Calculated properties

Within optB88-vdW//r²SCAN+rVV10, the reaction MoO2Cl2 → MoO2Cl* + Cl* at a full inhibitor layer of ethanol (bound by EtOH → C2H5O* + ½ H2; 5.7 per nm²), less one molecule per cell, on bare ruthenium(0001) (1.57 nm² periodic slab model) (remark: not checked against measurements; the inhibitors move aside, over an unknown barrier) is found to have an adsorbed-product state energy with respect to the isolated reactants of -2.63 eV.
the gas-phase dissociative electron attachment e⁻ + Si(NH2)(NMe2) → Si(NH2) + NMe2⁻ was studied in B2GP-PLYP-D3(BJ)//ωB97X-D3(BJ) (remark: not checked against measurements), where its thermodynamic threshold energy at 0 K equals 3.28 eV.
an isolated Cu atom adsorbed on the bare Ta termination of θ-TaN(0001) was studied in rev-vdW-DF2 (remark: the same calculation in r2SCAN+rVV10 missed its lab check on barriers), where its hopping diffusion barrier E_hop along the lowest-barrier direction equals 0.174 eV.
A15 V3As [Pm-3n] (r2SCAN structure) was studied in PBEsol + Boltzmann transport with a constant mean free path (remark: not checked against measurements), where its transverse ordinary magnetoresistance Δρ/ρ0 (three-axis mean, B × mean free path = 100 T·nm) equals 3.0 %, its transverse ordinary magnetoresistance Δρ/ρ0 (three-axis mean, B × mean free path = 1000 T·nm) equals 76 %, its three-axis-averaged longitudinal orbital magnetoresistance at Bλ = 100 T·nm equals 0.95 % and its three-axis-averaged longitudinal orbital magnetoresistance at Bλ = 1000 T·nm equals 11 %.
Within rev-vdW-DF2//r²SCAN+rVV10, butanal adsorbed on β-Si3N4(0001) with 6.0 F and 6.0 NH per nm² (coverage 0.67 per nm², intact) (remark: not checked against measurements) is found to have an adsorption energy (negative if bound) of -0.57 eV.
a vacuum-separated Hf0.5Zr0.5O2 (111) slab containing 5 cation planes and constructed from the non-centrosymmetric orthorhombic structure (space group Pca2_1) (Ps along c, interleaved Hf and Zr atomic layers, double-sided H2O adsorption, 2 per side per 45 Å² cell) was studied in r²SCAN+rVV10 (remark: not checked against measurements), where its percent change in the distance between cation planes 1 and 2 with respect to the bulk (counting from the positively polarized surface) equals -2.4 %, its percent change in the distance between cation planes 2 and 3 with respect to the bulk (counting from the positively polarized surface) equals 1.1 %, its percent change in the distance between cation planes 3 and 4 with respect to the bulk (counting from the positively polarized surface) equals 0.6 % and its percent change in the distance between cation planes 4 and 5 with respect to the bulk (counting from the positively polarized surface) equals 0.7 %.
Within ωB97M-V//r²SCAN+rVV10, the reaction Al* + F* + Ga(NMe2)3(g) → Al(NMe2)* + GaF(NMe2)2(g) at a top Al atom (originally bonded to 5 F) on AlF3 (amorphous) (in-plane supercell area: 1.39 nm2) (remark: not checked against measurements; one site of one small amorphous model) is found to have an energy of reaction for ligand uptake of 0.17 eV.
A P atom occupying a Si lattice site (P_{Si}) in hafnon (HfO4Si) (charge 0, spin 1/2, about C2 symmetry, nucleus: P with 4 O at 1.60 to 1.68 Å, part of the defect and with the most spin) was studied in DD-PBE0 on HSE06 geometries (remark: this charge is never the stable one; the isotropic part lacks core polarization), where its A_iso(³¹P) equals 2970 MHz and its axial hyperfine parameter b of phosphorus-31 (with A∥ = a + 2b) equals 131 MHz.